Computed values

We ran DFT-PBEsol on 3R-niobium diselenide (remark: doubtful: it includes the strain energy of another functional's geometry) and found that its formation energy from the elements is -0.89 eV per atom. When TaNbVC3 in P-6 is calculated with SCAN, the density of electronic states g(E) within roughly 0.4 eV on either side of the Fermi level is 0.439 states/eV per atom. When AlInO3 in R3c, rhombohedral is calculated with SevenNet-l3i5 (machine-learned potential) (remark: without LO-TO splitting), the highest Γ-point phonon frequency is 668 cm⁻¹. We ran DFT-PBEsol on a (1 1 1)-oriented surface of GdPd3 in Pm-3m, cubic (9.4 Å film) and found that its workfunction is 4.07 eV. We ran MACE-MPA-0 (machine-learned potential) on Ti2CN in P4/mmm and found that its formation energy from the elements is -1.37 eV per atom. When chalcopyrite copper aluminium diselenide in I-42d, tetragonal is calculated with r²SCAN0, the computed minimum direct energy gap is 3.086 eV. When it is measured, the band gap is 2.65 eV (chalcopyrite, 110 K). When Al3As4In2Sb in Cm, monoclinic is calculated with r²SCAN+D3(BJ) (remark: doubtful: it includes the strain energy of another functional's geometry), the formation energy from the elements is -0.44 eV per atom. When a (11-20)-cut slab of niobium mononitride (NbN) (about 9 Å thick) is calculated with DFT-PBE, the density of electronic states g(E) within roughly 0.2 eV on either side of the Fermi level is 0.574 states/eV per atom. We ran DFT-PBEsol on a neutral Si vacancy (next to 4 Sn) in SnGeSi in P3m1 (24-atom cell) and found that its density of electronic states g(E) within roughly 0.4 eV on either side of the Fermi level is 0.210 states/eV per atom. We ran DFT-PBEsol on ordered Sn0.75Si0.25O2 in C2/m, monoclinic and found that its average distance d_avg from Sn to the 6 nearest atoms is 2.061 Å. We ran DFT-PBEsol on a (0 1 0)-oriented surface of calcium magnesium silicide (CaMgSi) in Pnma, orthorhombic (8.8 Å film) and found that its EA is 3.04 eV. When a (0 1 0)-oriented surface of ordered Sc0.8Al0.2N in Immm, orthorhombic (8.9 Å film) is calculated with HSE03, the EA is 2.84 eV. We ran LDA (VWN) on hcp Mg in P63/mmc and found that its density of electronic states g(E) within roughly 0.2 eV on either side of the Fermi level is 0.432 states/eV per atom. When a neutral vanadium-site vacancy (v(V)) in rutile-type vanadium(II) fluoride (24-atom cell) is calculated with DFT-PBE, the average nearest-neighbor outward relaxation at the defect site is 0.198 Å and the maximum host-atom displacement Δr_max is 0.260 Å. We ran DFT-PBEsol on a neutral Ir-site vacancy (V(Ir)) in Ga2IrLi in I4/mmm, tetragonal (under +1.5% of biaxial strain in the (001) plane, 32-atom cell) and found that its density of electronic states g(E) within roughly 0.4 eV on either side of the Fermi level is 0.394 states/eV per atom. We ran AM05 on S incorporated on the N sublattice (S(N)) (site 2 of 2) in beta-germanium(IV) nitride in P63/m, hexagonal (1 in 16) and found that its computed largest gap near E_F is 1.313 eV and its computed occupied-unoccupied gap is 0.000 eV. We ran MEAM (force field) on the (001) surface of Ag in Fm-3m (18.2 Å film) and found that its γ_surf is 0.97 J m-2. In the lab, Ag (Fm-3m) shows a mean surface energy of 1.14 J/m² (crystal-vapour). When a (0 1 0)-oriented surface of Bi3SbSe2Te4 in Cm, monoclinic (4.3 Å film) is calculated with DFT-PBEsol, the γ_surf is 0.31 J m-2. When a (1 0 1)-oriented surface of CoNiSi4 in P4/mmm, tetragonal (9.2 Å film) is calculated with DFT-PBEsol, the workfunction is 5.07 eV. We ran r²SCAN+rVV10 on an isolated sheet of GST124 (GeSb2Te4) in R3m, rhombohedral (1 layer) and found that its computed energy gap is 0.50 eV. When a (1 1 0)-oriented surface of ordered Rb0.5K0.5Cl in P4/mmm, tetragonal (16.4 Å film) is calculated with HSE06@PBE, the computed minimum direct energy gap is 6.018 eV. When AsNb3P2 in Cm, monoclinic is calculated with DFT (LDA), the computed energy gap is 0.00 eV. When CdHg2Se3Te3Zn3 in P31m, trigonal is calculated with DFT-r2SCAN, the highest zone-center phonon frequency of the computed cell is 190.7 cm⁻¹ and the mixing energy relative to HgZnSeTe and CdZnSeTe in the P3m1 structure is 0.323 meV atom⁻¹. When a neutral Mg-site vacancy (V(Mg)) (site 2 of 2) in ordered Mg0.6Zn0.4O in R-3m, rhombohedral (40-atom cell) is calculated with DFT-PBEsol, the computed largest gap near E_F is 2.737 eV and the computed occupied-unoccupied gap is 0.000 eV. We ran PBE+D3(BJ) on an isolated sheet of Hf2Se6Zr in C2/m, monoclinic (1 layer) and found that its ionization energy is 5.48 eV. When a (0 0 1)-oriented surface of Pd2Pt in I4/mmm, tetragonal (17.8 Å film) is calculated with DFT-PBEsol (remark: doubtful: it includes the strain energy of another functional's geometry), the γ_surf is 1.93 J m-2. We ran HSE03 on an isolated sheet of Cl4Cr2FeInO4 (remark: not the ground state) and found that its magnetic moment per atom is 0.92 μ_B/atom. When Cl incorporated on the S sublattice (Cl(S)) in antimony sulfobromide (SbSBr) in Pnma, orthorhombic (1 in 8) is calculated with PBE+D3(BJ), the computed largest gap near E_F is 1.608 eV and the computed occupied-unoccupied gap is 0.000 eV. As measured, undoped SbSBr (Pnma) has an optical gap of 2.2 eV (approximate, light absorption). When the (100) surface of HfO2 in P42/nmc (3.6 Å film) is calculated with DFT (LDA), the ionization energy is 6.49 eV. We ran AM05 on AsCNb2 MAX phase in P63/mmc, hexagonal and found that its density of electronic states g(E) within roughly 0.4 eV on either side of the Fermi level is 0.358 states/eV per atom. We ran PET-OMat-S (machine-learned potential) on Ag incorporated on the Pt sublattice (Ag(Pt)) in Fe6PdPt in P4/mmm, tetragonal (1 in 4) and found that its ΔE_sub is 1.67 eV. We ran DFT-r2SCAN on a neutral vacancy (V(Al)) in aluminum (Al) (36-atom cell) and found that its average nearest-neighbor outward relaxation at the defect site is -0.048 Å and its maximum host-atom displacement Δr_max is 0.048 Å.